{"formula": "P21/m AuAl(010) with one adsorbed O atom per cell", "case": "160 Å² surface cell, cell with β = 92°", "xc": "PBEsol with spin–orbit coupling + Boltzmann transport", "remark": "the same calculation in r2SCAN missed its lab check on pure metals; includes a change of the whole surface's reconstruction; a wider cell would probably scatter more", "1 − p, with p the Fuchs specularity parameter (0 for specular reflection)": 0.421, "current-direction-averaged slope of film resistivity versus inverse thickness per surface, thick-film limit [μΩ cm nm]": 8.82, "dρ/d(1/t) per surface in the thick-film limit, J ∥ [100] [μΩ cm nm]": 11.14, "added resistivity times thickness per surface of a thick film (current perpendicular to [100]) [μΩ cm nm]": 6.51, "cross section for diffuse scattering per defect [Å²]": 31.7, "Δ(ρt)/nd with nd in nm⁻² (clean surface as reference) [μΩ cm nm]": 6.64}
{"formula": "Pmmn Cu3Al(100) with 16.3 O atoms per nm², deposited at random and annealed", "case": "mean of 2 samples, 92 Å² surface cell, with the a axis shorter than b", "xc": "LAK + Boltzmann transport", "remark": "the same calculation in r2SCAN missed its lab check on pure metals", "1 − p, with p the Fuchs specularity parameter (0 for specular reflection)": 0.771, "current-direction-averaged slope of film resistivity versus inverse thickness per surface, thick-film limit [μΩ cm nm]": 13.61, "dρ/d(1/t) per surface in the thick-film limit, J ∥ [001] [μΩ cm nm]": 13.01, "dρ/d(1/t) per surface in the thick-film limit, J ∥ [010] [μΩ cm nm]": 14.22}
{"formula": "fcc-Ir(110) + 1 H adatom/cell", "case": "simulation cell covering 125 Å² of surface", "xc": "r2SCAN + Boltzmann transport", "remark": "this method missed its lab check", "1 − p, with p the Fuchs specularity parameter (0 for specular reflection)": 0.520, "current-direction-averaged slope of film resistivity versus inverse thickness per surface, thick-film limit [μΩ cm nm]": 3.63, "dρ/d(1/t) per surface in the thick-film limit, J ∥ [1-10] [μΩ cm nm]": 2.64, "dρ/d(1/t) per surface in the thick-film limit, J ∥ [001] [μΩ cm nm]": 4.62, "cross section for diffuse scattering per defect [Å²]": 5.4, "Δ(ρt)/nd with nd in nm⁻² (clean surface as reference) [μΩ cm nm]": 0.37}
{"formula": "CsCl-type NiAl(110) with one surface Al vacancy per cell", "case": "simulation cell covering 93 Å² of surface", "xc": "PBEsol + Boltzmann transport", "remark": "the same calculation in r2SCAN missed its lab check on pure metals", "1 − p, with p the Fuchs specularity parameter (0 for specular reflection)": 0.483, "current-direction-averaged slope of film resistivity versus inverse thickness per surface, thick-film limit [μΩ cm nm]": 6.65, "dρ/d(1/t) per surface in the thick-film limit, J ∥ [001] [μΩ cm nm]": 5.30, "dρ/d(1/t) per surface in the thick-film limit, J ∥ [1-10] [μΩ cm nm]": 8.00, "cross section for diffuse scattering per defect [Å²]": 27.0, "Δ(ρt)/nd with nd in nm⁻² (clean surface as reference) [μΩ cm nm]": 3.71}
{"formula": "Al/Sc-terminated L12 Al3Sc(210) with a flat, clean surface", "case": "(1×1) surface cell", "xc": "LAK + Boltzmann transport", "remark": "the same calculation in r2SCAN missed its lab check on pure metals", "1 − p, with p the Fuchs specularity parameter (0 for specular reflection)": 0.633, "current-direction-averaged slope of film resistivity versus inverse thickness per surface, thick-film limit [μΩ cm nm]": 16.17, "dρ/d(1/t) per surface in the thick-film limit, J ∥ [001] [μΩ cm nm]": 13.34, "dρ/d(1/t) per surface in the thick-film limit, J ∥ [1-20] [μΩ cm nm]": 19.00, "degree of diffuse electron scattering 1 - p without relaxation (0 when purely specular)": 0.632, "Δρ·d per surface, thick-film limit, p = 0 [μΩ cm nm]": 25.57}
{"formula": "I4/mmm Pt2Si(112) with 14.6 O atoms per nm², deposited at random and annealed", "case": "average of 2 samples, 137 Å² surface supercell", "xc": "LAK + Boltzmann transport", "remark": "the same calculation in r2SCAN missed its lab check on pure metals", "1 − p, with p the Fuchs specularity parameter (0 for specular reflection)": 0.876, "current-direction-averaged slope of film resistivity versus inverse thickness per surface, thick-film limit [μΩ cm nm]": 26.25, "dρ/d(1/t) per surface in the thick-film limit, J ∥ [11-1] [μΩ cm nm]": 24.38, "dρ/d(1/t) per surface in the thick-film limit, J ∥ [1-10] [μΩ cm nm]": 28.07}
{"formula": "P-3m1 Pt2Al3(0001), Al termination, smooth bare surface", "case": "cleaved so that the top layer lies 0.97 Å above the next layer, (Pt), 1×1 cell", "xc": "PBEsol + Boltzmann transport", "remark": "the same calculation in r2SCAN missed its lab check on pure metals", "1 − p, with p the Fuchs specularity parameter (0 for specular reflection)": 0.093, "thickness-normalized surface resistivity contribution, Δρ·t per surface, thick film [μΩ cm nm]": 1.96, "degree of diffuse electron scattering 1 - p without relaxation (0 when purely specular)": 0.087, "Δρ·d per surface, thick-film limit, p = 0 [μΩ cm nm]": 21.18}
{"formula": "fcc Cu(111) with one substitutional Sn atom per cell in its top layer", "case": "simulation cell covering 89 Å² of surface", "xc": "PBEsol + Boltzmann transport", "remark": "the same calculation in r2SCAN missed its lab check", "1 − p, with p the Fuchs specularity parameter (0 for specular reflection)": 0.448, "thickness-normalized surface resistivity contribution, Δρ·t per surface, thick film [μΩ cm nm]": 5.18, "cross section for diffuse scattering per defect [Å²]": 21.9, "Δ(ρt)/nd with nd in nm⁻² (clean surface as reference) [μΩ cm nm]": 2.53}
{"formula": "bcc tungsten (110) surface beneath a thin SiC film quenched from the melt", "case": "areal atomic density of layer 44 nm⁻², 2 samples averaged, 114 Å² periodic surface cell", "xc": "r2SCAN + Boltzmann transport", "remark": "this method missed its lab check; a learned potential made the layer", "1 − p, with p the Fuchs specularity parameter (0 for specular reflection)": 0.657, "current-direction-averaged slope of film resistivity versus inverse thickness per surface, thick-film limit [μΩ cm nm]": 9.55, "dρ/d(1/t) per surface in the thick-film limit, J ∥ [001] [μΩ cm nm]": 12.49, "dρ/d(1/t) per surface in the thick-film limit, J ∥ [1-10] [μΩ cm nm]": 6.62}
{"formula": "Si-term. B20-CoSi(110), clean flat surface", "case": "cleaved so that the top layer lies 0.39 Å above the next layer, (Si), 1×1 cell", "xc": "LAK + Boltzmann transport", "remark": "the same calculation in r2SCAN missed its lab check on pure metals; leaves out conduction by topological surface states", "1 − p, with p the Fuchs specularity parameter (0 for specular reflection)": 0.133, "current-direction-averaged slope of film resistivity versus inverse thickness per surface, thick-film limit [μΩ cm nm]": 32.22, "dρ/d(1/t) per surface in the thick-film limit, J ∥ [001] [μΩ cm nm]": 38.11, "dρ/d(1/t) per surface in the thick-film limit, J ∥ [1-10] [μΩ cm nm]": 26.12, "degree of diffuse electron scattering 1 - p without relaxation (0 when purely specular)": 0.119, "Δρ·d per surface, thick-film limit, p = 0 [μΩ cm nm]": 241.97}
{"formula": "MnP-type PtSi(010) with 15.0 O atoms per nm², deposited at random and annealed", "case": "mean of 2 samples, 134 Å² surface cell", "xc": "r2SCAN + Boltzmann transport", "remark": "this method missed its lab check on pure metals", "1 − p, with p the Fuchs specularity parameter (0 for specular reflection)": 0.769, "current-direction-averaged slope of film resistivity versus inverse thickness per surface, thick-film limit [μΩ cm nm]": 22.40, "dρ/d(1/t) per surface in the thick-film limit, J ∥ [100] [μΩ cm nm]": 20.81, "dρ/d(1/t) per surface in the thick-film limit, J ∥ [001] [μΩ cm nm]": 24.00}
{"formula": "hexagonal close-packed Ru(0001) with randomly deposited, annealed Ti at an areal density of 7.9 atoms/nm²", "case": "average of 2 samples, 101 Å² surface supercell", "xc": "PBEsol + Boltzmann transport", "remark": "the same calculation in r2SCAN missed its lab check; the added atoms have clustered; the samples are probably one ordered structure", "1 − p, with p the Fuchs specularity parameter (0 for specular reflection)": 0.740, "thickness-normalized surface resistivity contribution, Δρ·t per surface, thick film [μΩ cm nm]": 5.32}